Calculated properties

At the r²SCAN+rVV10 level, SF6 adsorbed on a free monolayer of WSe2 (coverage 0.66 per nm², intact) shows a shortest nonbonded distance from adsorbate F to surface Se of 3.48 Å and a largest change in S-F bond length on adsorption of 0.002 Å. According to ωB97M-V//ωB97X-D3(BJ), the gas-phase dissociation IrCp(PF3)⁻ → Ir(PF3) + Cp⁻ (remark: not checked against measurements) has a dissociation energy at 0 K of 3.22 eV.